tetragonal Ga$_3$Al$_4$P$_7$ (I$\bar{4}$m2) | GFN1-xTB (tight binding) | average volume per atom: 22 Å3/atom